Computed values

WO$_{3}$ (#14), point defect $\mathrm{Ca_{W}}$ / HSE06 (remark: the host's gap is unsure) / charge-state transition level (-2/-4) referenced to the VBM 1.80 eV / charge-state transition level (-2/-4) under the CBM 1.31 eV
fluorine-passivated β-Ga$_{2}$O$_{3}$(010) with 11.6 fluorine atoms per nm², ligand transfer F* + CCl4 → Cl* + CFCl3, which hands Cl to a top Ga atom (originally bonded to 3 F and 2 O), 1.37 nm² cell / RPBE//r2SCAN+rVV10 (remark: r2SCAN+rVV10 missed its lab check on barriers; includes a rearrangement after desorption; the saddle may be that of another motion; the surface is metastable, as it has a lower form) / overall energy barrier, desorption included (largest energy rise from any state to any later state) 0.85 eV
the reaction cyclo[C(CO)CHCHCHCH]* → cyclo[CCHCHCHCH]* + CO* on Rh(211) / rev-vdW-DF2 / TS bond distance of the cleaving C–C bond 1.75 Å / imaginary frequency of the transition state (magnitude, rigid slab) 351 cm⁻¹ / q$_{Bader}$(ads) at the TS -0.38 e / change in forward activation energy on including zero-point energy -0.06 eV
gas-phase dipolar dissociation e⁻ + HfCl$_{4}$(PH$_{3}$) → HfCl$_{4}$⁻ + PH$_{3}$⁺ + e⁻ / PBE0-D3(BJ)//ωB97X-D3(BJ) (remark: not checked against measurements) / thermochemical onset at 0 K 9.05 eV
an isolated pair of neutral Mg and Mo atoms, lowest electronic state found, relative to the separate atoms / scalar-relativistic r2SCAN (remark: not checked against measurements) / interaction potential at an internuclear distance of 1.8 Å 5.089 eV / interaction potential at an internuclear distance of 2 Å 2.659 eV / interaction potential at an internuclear distance of 2.2 Å 1.023 eV / interaction potential at an internuclear distance of 2.4 Å 0.129 eV / interaction potential at an internuclear distance of 2.6 Å -0.307 eV / interaction potential at an internuclear distance of 2.8 Å -0.478 eV
perovskite SrTiO$_{3}$:Hf (1 Hf_Ti per 4 f.u.), (110) film at -2% biaxial strain, space group P1, pseudocubic axes a ≤ b, single domain at 0 K and fixed strain / GGA-PBEsol (remark: the same calculation in r2SCAN+rVV10 missed its lab check; for one orientation of the dopants; seems to include a switch that may be irreversible; the cell is polar, so this may be a frozen ferroelectric's response; omits the quantum motion that keeps real SrTiO3 non-polar) / out-of-plane dielectric constant between fields of ±1 MV/cm 216 / induced polarization along the film normal at E = 1 MV/cm (stiffer bias polarity) 5.02 μC/cm2 / electrostatic energy density stored at 1 MV/cm in the dielectrically stiffer direction along the film normal 2.42 J/cm³
clean Si(001)-2×1, with one Ga atom just under the site, reaction Si2H6(g) → Si2H5* + H* (dissociative adsorption) at the two atoms of one dimer (bare Si and bare Si), 2.36 nm² cell / r2SCAN+rVV10 (remark: not checked against measurements) / pre-reaction adsorption energy, negative when bound -0.59 eV / product energy referenced to the separated reactants -2.53 eV
wurtzite AlN with In on 4.17% of the cation sites and Lu on 4.17% of the cation sites, stress-free, one quasi-random Al44In2Lu2N48 cell / GGA-PBEsol (remark: the same calculation in r2SCAN+rVV10 missed its lab check) / ε∞ (E ⊥ c) 4.78 / high-frequency relative permittivity ε$_{∞}$ along c 5.01
In-substituted AlN in the zinc blende structure, with an In cation site fraction of 41.7%, stress-free, one quasi-random Al28In20N48 cell / GGA-PBEsol (remark: not checked against measurements) / relative energy (wurtzite phase = 0) 5.5 meV per formula unit
hydrogenated amorphous silicon, with 10% H (modelled as H12Si108), reaction Si-Si + H2 → Si-H + H-Si of one molecule with one Si-Si bond, at one 2.33 Å bond picked as typical, with the attacked Si bonded to 4 Si, and the leaving Si to 4 Si at angles of 89°, 111° and 134° to the bond / r2SCAN+rVV10 (remark: this method missed its lab check on reaction energies; a learned potential made the glass; some cells of the glass have a lower form) / ΔG$_{rxn}$ (25 °C, each gas at 1 bar) 1.38 eV / ΔG$_{rxn}$ (400 °C, each gas at 1 bar) 1.86 eV / ΔG$_{rxn}$ (900 °C, each gas at 1 bar) 2.49 eV
gaseous Fe(CO)3(NH3)⁻, doublet, anion of: amminetricarbonyliron / B2GP-PLYP-D3(BJ)//ωB97X-D3(BJ) / relative electronic energy of the quartet state (doublet = 0) 0.16 eV
α-cristobalite SiO2(101) with 4.9 single silanols per nm², surface O atom (bonded to H and Si, and to Ta of the adsorbate; level with the adsorbate-free surface's top heavy atom) beside the adsorbed product of the step O-TaCl4* + BEt3 → O-TaEtCl3* + BEt2Cl (earlier: TaCl5 binds at O-H and loses Cl as HCl), coverage 0.61 per nm² / HSE06 ΔSCF on r2SCAN+rVV10 geometries (remark: its lab check passed, but had no case like this; the product may have lower forms) / oxygen 1s ionisation energy referred to the adsorbate-free surface's vacuum level after calibration against a single measured line 539.09 eV / ΔBE(O 1s) vs. the substrate peak 1.13 eV
isolated neutral V–In atom pair, lowest electronic state found, the interaction energy over the bare nuclei's repulsion / scalar-relativistic r2SCAN (remark: not checked against measurements; r2SCAN's free V atom has a configuration that isn't the lowest in CCSD(T)) / screening function φ(1 Å) 0.00919 / screening function φ(1.1 Å) 0.00679 / screening function φ(1.2 Å) 0.00499 / screening function φ(1.3 Å) 0.00359 / screening function φ(1.4 Å) 0.00257 / screening function φ(1.5 Å) 0.00183
aqueous cleavage of the Ti-N bond of Ti(OOH)(OH)2-NHTi(OH)3 (a cluster model of titanium nitride in peroxide) by OH⁻, 3 further explicit waters, etchant at 1 mol/L, hydrolysis / ωB97M-V/SMD//B3LYP-D4 (remark: this method missed its lab check; includes the metal's uptake of water; the metal may hold too few waters; forms with a further bridge, which can be much lower, were left out) / free energy of the pre-reaction complex with respect to the isolated reactants at 25 °C -38.2 kJ/mol / ΔG‡ (Ti–N cleavage, 25 °C, vs. separated reactants) -26.7 kJ/mol / ΔG of the product complex vs. separated reactants (25 °C) -134.0 kJ/mol
polar orthorhombic Hf$_{0.5}$Zr$_{0.5}$O$_{2}$ (space group Pca2₁), (001) film at +3% biaxial strain, one quasi-random Hf16Zr16O64 cell, single domain, axis 1 the long one and 3 along the polarization as counted from fluorite / r2SCAN+rVV10 (remark: not checked against measurements) / d$_{33}$,eff of a clamped film along the film normal -7.51 pm/V
N vacancy near the Si$_{3}$N$_{4}$/polar-GaN interfaces, 0.8 Å into the GaN from interface 2, the N face, (000-1), of GaN against Si3N4, total charge +1, reaction: the N vacancy + H2 → 2 H on its cations / r²SCAN (remark: one path at one site in one model; the H2 is bound to the site; the start is hardly a minimum; not checked against measurements) / forward energy barrier 0.01 eV / ΔE = E$_{final}$ − E$_{initial}$ -1.33 eV
wurtzite GaN with Yb on 8.33% of the cation sites, stress-free, one quasi-random Ga44Yb4N48 cell, single domain / HSE06 (remark: the same calculation in r2SCAN+rVV10 missed its lab check) / d$_{33}$ 4.4 pm/V / d$_{31}$ -2.0 pm/V / d$_{15}$ -3.1 pm/V / d33,f piezo coefficient of a clamped thin film (c-axis direction) 3.13 pm/V
unpassivated a-HfO$_{2}$ slab without adsorbates, reaction BuSH → SBu* + H* (by S-H scission; BuSH = butanethiol), 1.19 nm² cell, gas at 10 Pa / transition-state theory on optB88-vdW//r2SCAN+rVV10 (remark: r2SCAN+rVV10 missed its lab check on sticking probabilities; no saddle was found; one patch of a glass that a learned potential made; the product can fall back, so it assumes a further step that takes 1 s) / log10 of the net rate per site in s⁻¹ at 150 °C, for this reaction in the absence of competing ones 4.4 / log10 of the net rate per site in s⁻¹ at 250 °C, for this reaction in the absence of competing ones 4.3 / log10 of the net rate per site in s⁻¹ at 350 °C, for this reaction in the absence of competing ones 2.2 / log10 of the net rate per site in s⁻¹ at 450 °C, for this reaction in the absence of competing ones 0.0
D022 NbPd3 (I4/mmm), (100) top surface, current along [010], single crystal with fully diffuse surfaces / r2SCAN + a Boltzmann size-effect model (remark: not checked against measurements; its bulk resistivity comes from a calculation that missed its lab check) / resistivity at 295 K for a film thickness of 5 nm 20.1 μΩ-cm / resistivity at 295 K for a film thickness of 10 nm 16.1 μΩ-cm / resistivity at 295 K for a film thickness of 20 nm 13.7 μΩ-cm
GaMg (#88), r2SCAN structure / r2SCAN with spin–orbit coupling / ρ₀λ product along a (constant mean free path approximation) 14.4 ×10⁻¹⁶ Ω m² / ρ₀λ product along c (constant mean free path approximation) 24.2 ×10⁻¹⁶ Ω m² / ρλ (constant λ, from direction-averaged σ) 16.7 ×10⁻¹⁶ Ω m²
amorphous Si$_{4}$O$_{5}$N$_{2}$ network, one Ne atom, at one cell's bottleneck, in a ring of 7 Si, 2 N and 5 O atoms, centred 2.11 Å from the nearest atom of the undisturbed glass, closest contact Ne to N 2.31 Å / transition-state theory on r2SCAN+rVV10 (remark: not checked against measurements; a learned potential made the glass; the barrier is only a lower bound for its path; the top is approximate, as no saddle converged; uncertain by an order of magnitude or more; a real film may be far more permeable) / decimal logarithm of the permeability P (mol m⁻¹ s⁻¹ Pa⁻¹) of that simulation cell in the dilute-gas limit at 25 °C -30.4 / decimal logarithm of the permeability P (mol m⁻¹ s⁻¹ Pa⁻¹) of that simulation cell in the dilute-gas limit at 200 °C -24.3 / decimal logarithm of the permeability P (mol m⁻¹ s⁻¹ Pa⁻¹) of that simulation cell in the dilute-gas limit at 400 °C -21.2 / decimal logarithm of the permeability P (mol m⁻¹ s⁻¹ Pa⁻¹) of that simulation cell in the dilute-gas limit at 900 °C -18.0
gaseous SiMe(OH)2, name: dihydroxo(methyl)silicon / ωB97M-V//ωB97X-D3(BJ) / Si 3p character of the vertically ionized orbital 41 % / Si 3s character of the vertically ionized orbital 21 % / O 2p character of the vertically ionized orbital 18 % / C 2p character of the vertically ionized orbital 7 % / fraction of the vertically ionized orbital outside the occupied free-atom shells 7 % / RMS radius of the orbital vacated by vertical ionization 1.7 Å
gas-phase reaction Ru(C2H5)Cp(CO)2 + Si(NH2)4 → Ru(NH2)Cp(CO)2 + Si(NH2)3(CH2CH3), second reactant: a molecular model of an amino group; surface modeled: silicon nitride / PBE0-D3(BJ)//ωB97X-D3(BJ) (remark: not checked against measurements) / Δ$_{r}$H(298 K) 100.0 kJ/mol
isolated neutral Ti–Hf atom pair, lowest electronic state found, the interaction energy over the bare nuclei's repulsion / scalar-relativistic r2SCAN (remark: not checked against measurements; r2SCAN's free Ti atom has a configuration that isn't the lowest in CCSD(T); lacks spin-orbit coupling, which matters here) / screening function φ(1 Å) 0.00560 / screening function φ(1.1 Å) 0.00380 / screening function φ(1.2 Å) 0.00257 / screening function φ(1.3 Å) 0.00167 / screening function φ(1.4 Å) 0.00104 / screening function φ(1.5 Å) 0.000604